DFT results

According to r2SCAN meta-GGA, YC₄ in Cmcm has a ΔH_f of -0.1 eV atom⁻¹.
At the DFT (PBEsol) level, Sr₂(CO₃)(SeO₃) in Pm shows a ΔH_f of -2.1 eV atom⁻¹.
According to r2SCAN+rVV10, LiRaF₃ in R3̄m has a ΔH_f of -3.8 eV atom⁻¹.
At the r2SCAN+rVV10 level, LiCu₂VS₄ in P4̄2m shows a ΔH_f of -0.9 eV atom⁻¹.
According to r2SCAN meta-GGA, Tl₃FeI₂F₄ in P4/mmm has a ΔH_f of -1.7 eV atom⁻¹.
According to r2SCAN meta-GGA, MgZr3N4 in Pm-3m has a ΔH_f of -1.8 eV atom⁻¹.
At the r2SCAN+U+rVV10 level, V₂OBr₄ in C2/m shows a ΔH_f of -1.4 eV atom⁻¹.
At the r2SCAN+rVV10 level, IrSi₃As₃ in Cm shows a ΔH_f of -0.4 eV atom⁻¹.
At the r2SCAN+rVV10 level, KBi in P4/mmm shows a ΔH_f of -0.4 eV atom⁻¹.
According to r2SCAN meta-GGA, Tc4Rh3B4 in Fmmm has a ΔH_f of -0.1 eV atom⁻¹.
According to r2SCAN+D4, Ti₃Ta₂S₇ in P3m1 has a ΔH_f of -1.4 eV atom⁻¹.
At the r2SCAN meta-GGA level, Ag28O9 in P-42m shows a ΔH_f of -0.1 eV atom⁻¹.
According to HSE06 hybrid DFT, Bi2ZnTiO6 in R3 has a ΔH_f of -1.8 eV atom⁻¹.
At the r2SCAN meta-GGA level, Li₂TiP₂ in P3̄m1 shows a ΔH_f of -0.9 eV atom⁻¹.
According to vdW-DF-cx, NbOCl2 in C2 has a ΔH_f of -2.0 eV atom⁻¹. In experiments on it, the formation enthalpy is -2.005 eV/atom (298 K).
At the r2SCAN meta-GGA level, gallium(III) antimonide (GaSb) shows a ΔH_f of -0.2 eV atom⁻¹. Measurements on it find a formation enthalpy of -41.8 kJ/mol, or -0.217 eV/atom (298 K).
At the DFT (PBEsol) level, Li3Cu2P2 in R-3m shows a ΔH_f of -0.5 eV atom⁻¹.
At the r2SCAN+rVV10 level, K2PdH8F12 in P-1 shows a ΔH_f of -1.9 eV atom⁻¹.
At the r2SCAN meta-GGA level, SrHgSn₂O₆ in Pmn2₁ shows a ΔH_f of -1.8 eV atom⁻¹.
At the r2SCAN+rVV10 level, Hf₂TiS₆ in P3̄1m shows a ΔH_f of -1.7 eV atom⁻¹.
At the r2SCAN meta-GGA level, Au2GaAl3 in P-4m2 shows a ΔH_f of -0.4 eV atom⁻¹.
According to r2SCAN+rVV10, KNbCl6 in R-3 has a ΔH_f of -1.8 eV atom⁻¹.
At the r2SCAN+rVV10 level, Ba3Pt2Zn2As4 in P-3m1 shows a ΔH_f of -1.0 eV atom⁻¹.
At the r2SCAN meta-GGA level, BaPr₂Zn₄S₈ in P2/m shows a ΔH_f of -1.5 eV atom⁻¹.